First-principles data

With DD-PBE0 on HSE06 geometries, we obtain for the Zr_La–Oᵢ pair in hexagonal La₂O₃ (P3̄m1, no. 164) (charge +2, spin 1/2, about C1 symmetry, nucleus: La with 8 O at 2.30 to 2.88 Å, 2.88 Å from the atom with the most spin) (remark: the isotropic part lacks core polarization) an isotropic ¹³⁹La hyperfine coupling a of -13.9 MHz and an axial ¹³⁹La hyperfine coupling b (A∥ = a + 2b) of -1.66 MHz.